Calculations on Sc2BiAlO6 in R-3 with MACE-MPA-0 (machine-learned potential) yield a bulk modulus of 143 GPa. With DFT-r2SCAN, we obtain for the (001) surface of rock-salt VC in Fm-3m (4.1 Å film) a surface energy of 1.52 J/m². Experiment gives VC (Fm-3m) a mean surface energy of 1.35 J/m².